{"compound": "SnBr4", "space_group": "P21/c", "method": "r²SCAN+rVV10", "Pugh's ratio B/G": 1.55, "longitudinal sound velocity [km/s]": 1.94, "vt [km/s]": 1.14, "average sound velocity [km/s]": 1.27, "Debye temperature TD [K]": 115, "κL,min [W/(m·K)]": 0.22}
{"compound": "Ce2Ni5B4", "space_group": "No. 12", "method": "r2SCAN", "remark": "metallic, and in good metals electrons carry most of the heat", "Pugh's ratio B/G": 2.11, "longitudinal sound velocity [km/s]": 5.55, "vt [km/s]": 2.99, "average sound velocity [km/s]": 3.34, "Debye temperature TD [K]": 432, "κL,min [W/(m·K)]": 1.2}
{"compound": "BeCdGe2P4", "space_group": "No. 82", "method": "r2SCAN", "Pugh's ratio B/G": 1.59, "longitudinal sound velocity [km/s]": 6.06, "vt [km/s]": 3.55, "average sound velocity [km/s]": 3.93, "Debye temperature TD [K]": 432, "κL,min [W/(m·K)]": 1.0}
{"compound": "ZrTi4Se8", "space_group": "No. 166", "method": "r2SCAN", "remark": "metallic, and in good metals electrons carry most of the heat", "Pugh's ratio B/G": 1.31, "longitudinal sound velocity [km/s]": 4.58, "vt [km/s]": 2.82, "average sound velocity [km/s]": 3.11, "Debye temperature TD [K]": 331, "κL,min [W/(m·K)]": 0.73}